Simulation summary

Q: What does PBEsol give for Si$_{\mathrm{P}}$ (site 4 of 5) in ordered In$_{0.8}$Ga$_{0.2}$P (R3m, No. 160) (Si doping level: 20%)?
A: The lattice constant a is 4.109 Å, the lattice constant c is 50.67 Å, the mean distance from the doped site to its 4 nearest neighbours is 2.508 Å and the change in volume per atom is 1.509 %.

Q: What does PBE give for Si$_{\mathrm{Tl}}$ in Li-La-Tl-In compound Li$_{4}$La$_{2}$TlIn (R$\bar{3}$m, No. 166) (1 out of 4)?
A: The lattice constant a is 5.001 Å, the lattice constant c is 24.51 Å, the mean distance from the doped site to its 8 nearest neighbours is 3.021 Å and the change in volume per atom is -2.321 %.

Task: estimate the PBEsol result for W$_{\mathrm{Sc}}$ in B4 C4 Sc1 Sr1 (P4/m, No. 83) (1 out of 4).
Answer: lattice constant a 5.335 Å, lattice constant c 3.496 Å, mean distance from the doped site to its 16 nearest neighbours 2.624 Å and change in volume per atom -2.210 %

Q: What does PBEsol give for cubic silver oxide?
A: The lattice constant a is 4.707 Å, the density is 7.379 g/cm³, the mean distance to the nearest neighbour is 2.038 Å and the shortest distance between two atoms is 2.038 Å.
In the lab, it shows a = 4.69 Å (cuprite) and a density of 7.2 g/cm³ (cubic, 298 K).

Task: estimate the PBEsol result for Fe substituting for Al in NaAlSi (P4/nmm) (under +0.75% of biaxial strain in the (001) plane, 1 in 8).
Answer: lattice constant a 4.133 Å, lattice constant c 7.239 Å, mean distance from the doped site to its 4 nearest neighbours 2.436 Å and change in volume per atom -0.454 %

Task: estimate the PBEsol result for bcc tungsten.
Answer: lattice constant a 3.155 Å, density 19.45 g/cm³, mean distance to the nearest neighbour 2.732 Å and mean distance from W to its 8 nearest neighbours 2.732 Å
In experiments on it, a = 3.155 Å (bcc) and the density is 19.3 g/cm³ (cubic).

Q: What does PBEsol give for As$_{\mathrm{N}}$ in B1 N1 S2 Ti4 (P$\bar{3}$m1, No. 164) (1 out of 4)?
A: The lattice constant a is 3.262 Å, the lattice constant c is 11.14 Å, the mean distance from the doped site to its 6 nearest neighbours is 2.394 Å and the change in volume per atom is 4.623 %.

Q: What does PBE give for Cu substituting for Cd in CdZrSb2 (P3m1) (16.7% Cu)?
A: The lattice constant a is 4.754 Å, the lattice constant c is 6.057 Å, the mean distance from the doped site to its 4 nearest neighbours is 2.713 Å and the change in volume per atom is -2.668 %.

Task: estimate the PBEsol result for Ni$_{\mathrm{Si}}$ in niobium disilicide (P3$_{1}$12, No. 151) (1 out of 18).
Answer: lattice constant a 4.761 Å, lattice constant c 6.585 Å, mean distance from the doped site to its 14 nearest neighbours 2.805 Å and change in volume per atom -0.128 %

Task: estimate the PBEsol result for Al6Sb5As (Pm).
Answer: lattice constant a 7.452 Å, lattice constant b 4.309 Å and lattice constant c 10.53 Å

Task: estimate the PBE result for A15 niobium-germanium.
Answer: lattice constant a 5.154 Å
In experiments on it, a = 5.15 Å (A15).

Task: estimate the PBEsol result for beryllium cobalt gallium germanide (Be$_{2}$Co$_{4}$GaGe) (R$\bar{3}$m, No. 166).
Answer: lattice constant a 3.857 Å, lattice constant c 18.90 Å, density 8.103 g/cm³, mean distance to the nearest neighbour 2.345 Å and shortest distance between two atoms 2.334 Å

Task: estimate the PBEsol result for La1 Nb1 O8 Si2 (I$\bar{4}$m2, No. 119).
Answer: lattice constant a 6.874 Å and lattice constant c 5.986 Å

Q: What does rev-vdW-DF2 give for Mo2STe3 (P-3m1)?
A: The lattice constant a is 3.439 Å and the lattice constant c is 27.31 Å.

Task: estimate the PBEsol result for Mg$_{\mathrm{In}}$ in wurtzite indium nitride (1 out of 18).
Answer: lattice constant a 3.530 Å, lattice constant c 5.702 Å, mean distance from the doped site to its 4 nearest neighbours 2.104 Å and change in volume per atom -0.912 %

Q: What does PBEsol give for Zn$_{\mathrm{Al}}$ (4-fold site) in Ni-Al compound Ni$_{2}$Al$_{5}$ (I4/mmm, No. 139) (Zn doping level: 4%)?
A: The lattice constant a is 2.817 Å, the lattice constant c is 24.10 Å, the mean distance from the doped site to its 4 nearest neighbours is 2.548 Å and the change in volume per atom is -0.341 %.

Task: estimate the PBE result for As2 Be1 Ge1 (R3m, No. 160).
Answer: lattice constant a 3.868 Å, lattice constant c 18.90 Å, density 4.707 g/cm³, mean distance to the nearest neighbour 2.326 Å and shortest distance between two atoms 2.274 Å

Q: What does PBEsol give for Sc$_{\mathrm{Ti}}$ in C2 Si1 Ti1 (P6$_{3}$mc, No. 186) (1 out of 8)?
A: The lattice constant a is 3.179 Å, the lattice constant c is 10.72 Å, the mean distance from the doped site to its 4 nearest neighbours is 2.137 Å and the change in volume per atom is 1.287 %.

Q: What does PBEsol give for F$_{\mathrm{O}}$ in C1 O1 Ti2 (R$\bar{3}$m, No. 166) (1 out of 7)?
A: The lattice constant a is 3.017 Å, the lattice constant c is 15.10 Å, the mean distance from the doped site to its 6 nearest neighbours is 2.304 Å and the change in volume per atom is 1.321 %.

Task: estimate the PBE result for the Au-Hg-Sn compound Au$_{9}$HgSn$_{2}$ (C2, No. 5).
Answer: lattice constant a 9.147 Å, lattice constant b 5.267 Å, lattice constant c 10.05 Å, density 15.81 g/cm³, mean distance to the nearest neighbour 2.915 Å and β of the conventional cell 106.5 °

Task: estimate the PBEsol result for Sc$_{\mathrm{Zr}}$ in PZT 50/50 (I4mm, No. 107) (1 out of 4).
Answer: lattice constant a 5.644 Å, lattice constant c 8.327 Å, mean distance from the doped site to its 6 nearest neighbours 2.114 Å and change in volume per atom -0.516 %

Q: What does PBE give for Ta$_{\mathrm{Mo}}$ in ordered W$_{0.5}$Mo$_{0.5}$N (P6$_{3}$/mmc, No. 194) (1 out of 8)?
A: The lattice constant a is 2.865 Å, the lattice constant c is 11.52 Å, the mean distance from the doped site to its 6 nearest neighbours is 2.240 Å and the change in volume per atom is 0.439 %.

Q: What does PBEsol give for Sb$_{\mathrm{Si}}$ in ordered Ge$_{0.75}$Si$_{0.25}$ (R3m, No. 160) (1 out of 7)?
A: The lattice constant a is 4.016 Å, the lattice constant c is 19.62 Å, the mean distance from the doped site to its 4 nearest neighbours is 2.652 Å and the change in volume per atom is 3.003 %.

Q: What does PBE give for ordered Hf$_{0.75}$Zr$_{0.25}$O$_{2}$ (Pmm2, No. 25)?
A: The lattice constant a is 3.608 Å, the lattice constant b is 7.214 Å and the lattice constant c is 5.251 Å.

Task: estimate the r2SCAN result for AuCuSn2 (P3m1).
Answer: lattice constant a 4.257 Å and lattice constant c 15.87 Å

Task: estimate the r2SCAN result for Sn$_{\mathrm{In}}$ (site 1 of 2) in ordered In$_{0.5}$Ga$_{0.5}$As (P3m1, No. 156) (1 out of 8).
Answer: lattice constant a 4.168 Å, lattice constant c 13.72 Å, mean distance from the doped site to its 4 nearest neighbours 2.640 Å and change in volume per atom 0.783 %

Task: estimate the LDA result for Bi$_{\mathrm{Ta}}$ in tantalum niobium carbide (TaNb$_{2}$C$_{3}$) (Immm, No. 71) (+2% biaxial strain in the (001) plane (cubic {110}), 1 in 5 substituted).
Answer: lattice constant a 3.190 Å, lattice constant b 4.510 Å, lattice constant c 9.405 Å, mean distance from the doped site to its 6 nearest neighbours 2.338 Å and change in volume per atom 1.398 %

Q: What does PBEsol give for Hf$_{\mathrm{Sc}}$ in O3-NaScO$_{2}$ (R$\bar{3}$m, No. 166) (1 out of 7)?
A: The lattice constant a is 3.149 Å, the lattice constant c is 16.29 Å and the change in volume per atom is 0.636 %.

Q: What does PBEsol give for P$_{\mathrm{S}}$ (next to 5 La) in alpha-lanthanum disulfide (1 out of 16)?
A: The lattice constant a is 8.136 Å, the lattice constant b is 4.074 Å, the lattice constant c is 8.052 Å, the mean distance from the doped site to its 5 nearest neighbours is 2.934 Å and the change in volume per atom is 0.200 %.

Task: estimate the PBE result for Cl$_{\mathrm{O}}$ in cupric oxide (P4$_{2}$/mmc, No. 131) (6.25% Cl doping, +1% biaxial strain in the (001) plane).
Answer: lattice constant a 2.988 Å, lattice constant c 5.260 Å, mean distance from the doped site to its 4 nearest neighbours 2.250 Å and change in volume per atom 2.328 %

Q: What does r2SCAN give for Al substituting for Ge in TiGeSi (Imm2) (11.1% Al)?
A: The lattice constant a is 3.026 Å, the lattice constant b is 3.468 Å, the lattice constant c is 8.587 Å, the mean distance from the doped site to its 12 nearest neighbours is 2.772 Å and the change in volume per atom is 0.237 %.

Q: What does PBEsol give for Al substituting for Si in diamond cubic Si (Fd-3m) (1 in 32)?
A: The lattice constant a is 5.450 Å, the mean distance from the doped site to its 4 nearest neighbours is 2.425 Å and the change in volume per atom is 0.775 %.